DFT results

- Ca2ScHfBi4 (space group P2/m, no. 10): r2SCAN+rVV10 absorption of a small sphere in water (400 to 700 nm) 15 μm²/μm³, absorption of a small sphere in water (700 to 1350 nm) 6.3 μm²/μm³
- Ca6MgNi (space group R-3m, no. 166): r2SCAN formation energy 0.1 eV per atom
- Y2CuAl7 (space group P4mm): r2SCAN wavelength (dip in reflectance) 480 nm, reflectance (dip in reflectance) 59 %
- Rb3RuH7 (space group Fmm2, no. 42): r2SCAN r2SCAN gap without the coupling 2.94 eV
- Y8AuGe3Te4 (space group R-3m, no. 166): r2SCAN+rVV10 field gradient Vzz (Ge) 2.21 ×10²¹ V/m², field gradient's asymmetry (Ge) 0.90, quadrupole coupling size (Ge) 10.5 MHz, highest NQR line (Ge) 1.63 MHz
- K2SeI6 (space group I4/m, no. 87): r2SCAN+rVV10 shifted to the HSE06 gap refractive index at long wavelengths 2.82, electronic permittivity 7.97, refractive index at 589 nm 4.19, birefringence at long wavelengths 0.201, birefringence at 589 nm 0.774, onset of direct absorption at 1 per μm 1.89 eV
- Ca2MgPd4Si3 (space group P-4m2, no. 115): r2SCAN unscreened plasma energy of free electrons 4.89 eV, least unscreened plasma energy over polarisations 4.29 eV, lowest plasmon 13.17 eV, plasmonic quality −ε1/ε2 at 633 nm 0.92, sunlight absorbed by an opaque piece 32 %, daylight through a 10 nm film 43 %
- SrPdZrS3 (space group P21/m): r2SCAN resistivity times mean free path along worst axis 357 ×10⁻¹⁶ Ω m²
- Ag4Zn3 (space group I4/mmm, no. 139): r2SCAN formation energy 0.0 eV per atom
- BaSrTi2N4 (space group P4mm, no. 99): r2SCAN bulk over shear modulus 2.26, longitudinal sound speed 6.06 km/s, transverse sound speed 3.20 km/s, mean sound speed 3.58 km/s, Debye temperature 429 K, minimum lattice thermal conductivity 1.1 W/(m K)
- P4O6S4 (space group I-4c2): r2SCAN+rVV10 shifted to the HSE06 gap refractive index at 589 nm (across c) 1.84, refractive index at 589 nm (along c) 1.85
- BaGaSiH (space group P3m1, no. 156): r2SCAN nearest neighbours (Ga–H) 1.73 Å, nearest neighbours (Ga–Si) 2.51 Å, nearest neighbours (Ba–H) 2.56 Å